Calculated properties

clean Mo(110), C atom (in C4H4S; bonded to H and 2 C, and to Mo of the surface; C-C 1.43 Å, C-surface Mo 2.59 Å) of reacted thiophene (rearranged), adsorption density 0.89 nm⁻²
functional: PBEsol ΔSCF on r2SCAN+rVV10 geometries
remark: not checked against measurements; other products may be lower
core-level C 1s binding-energy shift (relative to C bonded to H and 2 C in gaseous thiophene, after adding the adsorbate-free surface's work function): -1.14 eV

SiO2(101) (α-cristobalite, single SiOH: 4.9 nm⁻²), C atom (in a molecule with no bond to the surface; bonded to 2 H, N and C) of intact adsorbed (3-aminopropyl)triethoxysilane, adsorption density 0.61 nm⁻²
functional: PBEsol ΔSCF on r2SCAN+rVV10 geometries
remark: not checked against measurements
core-level C 1s binding-energy shift (relative to C bonded to 2 H, N and C in gaseous APTES): 0.52 eV

hydroxylated m-HfO2(-111) with terminal and bridging OH coverages of 2.3 and 2.3 nm⁻², C atom (bonded to H, O and 2 C) of intact adsorbed AlMe2(OiPr), adsorption density 0.76 nm⁻²
functional: r2SCAN ΔSCF on r2SCAN+rVV10 geometries
remark: not checked against measurements
carbon 1s core-electron binding energy shift (ΔCEBE) relative to C bonded to H, O and 2 C in gaseous (CH3)2AlOCH(CH3)2: -0.85 eV
initial-state part of the C 1s shift (relative to C bonded to H, O and 2 C in gaseous AlMe2(OiPr)): 0.27 eV
final-state (screening) part of the C 1s shift (relative to C bonded to H, O and 2 C in gaseous AlMe2(OiPr)): -1.12 eV

hydroxylated α-Al2O3(0001) termination with 15.3 μ-OH/nm², C atom (in C10H24MoN3; bonded to N and 3 C; one of 2 alike) of the adsorbed product of the step O-H* + Mo(NtBu)2(NMe2)2 → O-Mo(NtBu)2(NMe2)* + HNMe2, adsorption density 0.73 nm⁻²
functional: HSE06 ΔSCF on r2SCAN+rVV10 geometries
remark: not checked against measurements; the product may have lower forms
core-level C 1s binding-energy shift (relative to C bonded to N and 3 C in gaseous Mo(NtBu)2(NMe2)2): -0.48 eV

clean Ru(0001), C atom (in CH3; bonded to 3 H, and to 3 Ru of the surface) of reacted Pt(MeCp)Me3 (split into C2H6Pt (on Ru), C6H7 (on Ru) and CH3 (on Ru)), adsorption density 0.99 nm⁻²
functional: r2SCAN ΔSCF on r2SCAN+rVV10 geometries
remark: not checked against measurements; other products may be lower
ΔBE(C 1s) vs. C bonded to 3 H and Pt in MeCpPtMe3(g), after adding the work function Φ of the adsorbate-free surface: -0.06 eV
initial-state part of the C 1s shift (relative to C bonded to 3 H and Pt in gaseous Pt(MeCp)Me3, after adding the adsorbate-free surface's work function): 2.41 eV
final-state (screening) part of the C 1s shift (relative to C bonded to 3 H and Pt in gaseous Pt(MeCp)Me3, after adding the adsorbate-free surface's work function): -2.47 eV

bare TiN(100), C atom (bonded to H and 2 C; one of 3 alike) of intact adsorbed (benzene)(1,3-cyclohexadiene)ruthenium, coverage 0.86 per nm²
functional: r2SCAN ΔSCF on r2SCAN+rVV10 geometries
remark: not checked against measurements; partly dissociated, with a bond stretched by over 18%
core-level C 1s binding-energy shift (relative to C bonded to H, 2 C and Ru in gaseous Ru(C6H6)(chd), 1.42, 1.42 and 2.21 Å from its heavy neighbours, after adding the adsorbate-free surface's work function): -3.22 eV
initial-state part of the C 1s shift (relative to C bonded to H, 2 C and Ru in gaseous Ru(C6H6)(chd), 1.42, 1.42 and 2.21 Å from its heavy neighbours, after adding the adsorbate-free surface's work function): -0.53 eV
final-state (screening) part of the C 1s shift (relative to C bonded to H, 2 C and Ru in gaseous Ru(C6H6)(chd), 1.42, 1.42 and 2.21 Å from its heavy neighbours, after adding the adsorbate-free surface's work function): -2.69 eV

pristine RuAl(110), C atom (bonded to H, 2 C and Ni; one of 2 alike) of intact adsorbed NiCp2, adsorption density 1.00 nm⁻²
functional: PBEsol ΔSCF on r2SCAN+rVV10 geometries
remark: not checked against measurements; partly dissociated, with a bond stretched by over 18%
C 1s chemical shift from carbon bonded to 4 H in the free CH4 molecule, vacuum-referenced by adding the adsorbate-free surface's work function: -2.00 eV

hydroxylated (001) face of anatase-phase TiO2 bearing 4.7 terminal OH groups per square nanometer, C atom (bonded to 2 H, C and S) of intact adsorbed EtSH, adsorption density 0.78 nm⁻²
functional: PBEsol ΔSCF on r2SCAN+rVV10 geometries
remark: not checked against measurements; the real surface's full reconstruction is left out
core-level C 1s binding-energy shift (relative to C bonded to 2 H, C and S in gaseous EtSH): -0.73 eV

beta-silicon nitride in P63/m, No. 176, C_{Si}, charge -2, atom: C with 3 N at 1.51 to 1.53 Å and 1 Si at 1.94 Å, part of the defect
functional: PBEsol ΔSCF on r2SCAN geometries
remark: such values missed their lab check
C 1s binding energy minus that of carbon substituting for silicon in charge state 0: -4.31 eV

dimerized Si(100) (2×1) with a monolayer of F, one on each dimer atom, C atom (in C2H6Ga; bonded to 3 H and Ga; one of 2 alike) of reacted GaMe3 (split into C2H6Ga (on Si) and CH3 (on Si)), adsorption density 0.85 nm⁻²
functional: r2SCAN ΔSCF on r2SCAN+rVV10 geometries
remark: not checked against measurements; other products may be lower
C 1s core-level shift relative to C bonded to 3 H and Ga in gas-phase GaMe3: -0.27 eV
initial-state part of the C 1s shift (relative to C bonded to 3 H and Ga in gaseous GaMe3): 1.28 eV
final-state (screening) part of the C 1s shift (relative to C bonded to 3 H and Ga in gaseous GaMe3): -1.55 eV

clean amorphous InGaZnO4, C atom (bonded to H, O and 2 C) of intact adsorbed AlMe2(OiPr), adsorption density 0.86 nm⁻²
functional: r2SCAN ΔSCF on r2SCAN+rVV10 geometries
remark: not checked against measurements; one small patch, and a learned potential made the glass
carbon 1s core-electron binding energy shift (ΔCEBE) relative to C bonded to H, O and 2 C in gaseous (CH3)2AlOCH(CH3)2: 0.14 eV
initial-state part of the C 1s shift (relative to C bonded to H, O and 2 C in gaseous AlMe2(OiPr)): 1.23 eV
final-state (screening) part of the C 1s shift (relative to C bonded to H, O and 2 C in gaseous AlMe2(OiPr)): -1.09 eV

pristine NiSi(010) in the Pnma setting with b as the smallest lattice parameter, C atom (in C2H5Zn; bonded to 3 H and C) of reacted ZnEt2 (split into C2H5Zn (on Ni and Si) and C2H5 (on Si)), adsorption density 0.44 nm⁻²
functional: PBEsol ΔSCF on r2SCAN+rVV10 geometries
remark: not checked against measurements; the thin slab distorts; the surface is metastable, as it has a lower form; other products may be lower
C 1s core-level shift vs. C bonded to 3 H and C in gaseous DEZ (adsorbate-free surface work function added): -1.46 eV